Computed values

Calculations on potassium dihydrogen orthovanadate (KVO₂(OH)₂) [#19] (compare: mixture) with RPBE against the same mixture yield a RPBE formation energy with respect to the mixture of competing phases of 28 meV atom⁻¹. With RPBE against the same mixture, we obtain for Ni7Cd2B7 [Cmcm] (compare: mixture) a RPBE formation energy with respect to the mixture of competing phases of 35 meV atom⁻¹. Calculations on scandium orthoaluminate perovskite [#62] (compare: mixture) with RPBE against the same mixture yield a RPBE formation energy with respect to the mixture of competing phases of 44 meV atom⁻¹. With RPBE against the same mixture, we obtain for tungsten cobalt phosphide (WCoP) [#62] (compare: mixture) a RPBE formation energy with respect to the mixture of competing phases of -10 meV atom⁻¹. Calculations on molybdenum manganese boride (Mo₂MnB₄) [#71] (compare: mixture) with RPBE against the same mixture yield a RPBE formation energy with respect to the mixture of competing phases of 117 meV atom⁻¹. Calculations on WMo7N12 [Cm] (compare: mixture) with RPBE against the same mixture yield a RPBE formation energy with respect to the mixture of competing phases of 67 meV atom⁻¹. Calculations on the Ba-Sc-Cu compound BaScCu₈ [#160] (compare: mixture) with RPBE against the same mixture yield a RPBE formation energy with respect to the mixture of competing phases of 77 meV atom⁻¹. Calculations on strontium aluminum oxide (Sr₂Al₂O₅) [#46] (compare: mixture) with RPBE against the same mixture yield a RPBE formation energy with respect to the mixture of competing phases of 104 meV atom⁻¹. Calculations on Li5AgO3 [C2/m] (compare: mixture) with RPBE against the same mixture yield a RPBE formation energy with respect to the mixture of competing phases of 26 meV atom⁻¹. Calculations on osmium boride (Os₄B₅) [#194] (compare: mixture) with RPBE against the same mixture yield a RPBE formation energy with respect to the mixture of competing phases of -6 meV atom⁻¹. Calculations on the Dy-Pd-Bi compound Dy₅Pd₂Bi [#140] (compare: mixture) with RPBE against the same mixture yield a RPBE formation energy with respect to the mixture of competing phases of 0.0 meV atom⁻¹. With RPBE against the same mixture, we obtain for neodymium copper oxide (NdCuO₂) [#166] (compare: mixture) a RPBE formation energy with respect to the mixture of competing phases of -47 meV atom⁻¹. With RPBE against the same mixture, we obtain for barium tantalum oxide (Ba₅Ta₂O₁₀) [#5] (compare: mixture) a RPBE formation energy with respect to the mixture of competing phases of 45 meV atom⁻¹. With RPBE against the same mixture, we obtain for antiperovskite MgNi₃C (compare: mixture) a RPBE formation energy with respect to the mixture of competing phases of 64 meV atom⁻¹. Calculations on LiMgPtSb [F-43m] (compare: mixture) with RPBE against the same mixture yield a RPBE formation energy with respect to the mixture of competing phases of 111 meV atom⁻¹. Calculations on sodium barium oxide (Na₄BaO₃) [#148] (compare: mixture) with RPBE against the same mixture yield a RPBE formation energy with respect to the mixture of competing phases of 48 meV atom⁻¹. With RPBE against the same mixture, we obtain for NbPS [#71] (compare: mixture) a RPBE formation energy with respect to the mixture of competing phases of 76 meV atom⁻¹. Calculations on rhodium lead boride (Rh₃PbB) [#221] (compare: mixture) with RPBE against the same mixture yield a RPBE formation energy with respect to the mixture of competing phases of 38 meV atom⁻¹.